Computed values

[r2SCAN meta-GGA] O5PbRa3 [I4/mcm, tetragonal]: energy of formation = -2.13 eV per atom
[r2SCAN meta-GGA] As2CsFeNi [Pmma, orthorhombic]: energy of formation = -0.43 eV per atom